Simulation summary

crystal; case; theory; remark; shortest Si-C bond distance [Å]; largest bonded Si–C distance [Å]; substrate–adsorbate bond distance d(Si–Cl) [Å]
bare 4H-SiC(11-20); "surface Si atom (bonded to 3 C, and to Cl of the adsorbate; 0.2 Å below the adsorbate-free surface's top heavy atom; one of 2 alike) beside reacted SiCl4 (split into Cl3Si (on C and Si) and Cl (on Si)), coverage 0.93 per nm²"; r2SCAN+rVV10; other products may be lower; 1.75; 1.87; 2.31